Calculated properties

## La4Ge2N [I4/mmm]
DFT-r2SCAN results
B0: 69 GPa

## CuGa15As15At [Cm]
r²SCANh results
theoretical E_gap: 0.88 eV

## Ni3Sn [Pmmn], (211) surface, no spin
DFT-r2SCAN results
work function Φ: 4.71 eV

## Cs10ICl9 [P4/mmm]
r²SCAN+rVV10 results
EST(h⁺): 0.51 eV
hole polaron level depth (ε_pol − E_VBM): 1.43 eV
self-trapped hole (STH) migration energy: 0.03 eV

## Al4Ge3O12 [C2/m]
DFT-HSE06 results
theoretical Eg^dir: 4.89 eV
theoretical SOC-corrected band gap: 4.89 eV
crystal density: 4.70 g/cm3
decomposition energy ΔEd (compound minus competing phases): 22 meV/atom

## BaCaSc2O5 [P4/mmm]
r²SCAN, harmonic results
lowest zone-centre optical mode frequency calculated with r2SCAN (negative if imaginary): 62 cm-1
highest Γ-point phonon frequency without LO-TO splitting (r2SCAN): 697 cm-1
minimum r2SCAN phonon frequency at cell-doubling zone-boundary points (negative if imaginary): -72 cm-1
r2SCAN imaginary soft-mode frequency (most negative value, 0 if none): -74 cm-1
phonon cutoff frequency from r2SCAN: 762 cm-1

## Ba6Lu3Cu4InO10Se4 [Cm], (010) surface
DFT-r2SCAN results
surface formation energy: 1.20 J m-2

## KTlYInSe4 [P2/m]
DFT-r2SCAN results
B0: 42 GPa

## CuAlTe2 [P21/c]
r²SCAN+rVV10 results
formation energy: -0.38 eV atom⁻¹

## V13S27 [P-1]
DFT-r2SCAN results
crystal density: 3.29 g/cm3
decomposition energy ΔEd (compound minus competing phases): 33 meV/atom
cohesive energy: 4.50 eV atom⁻¹
DOS at EF: 0.14 per eV per atom

## Rb4Fe16GeAsTe14 [Cm]
DFT-r2SCAN results
formation energy: -0.26 eV atom⁻¹

## L12 Pt3Sn
DFT-PBEsol results
crystal density: 18.18 g/cm3
DOS at EF: 0.32 per eV per atom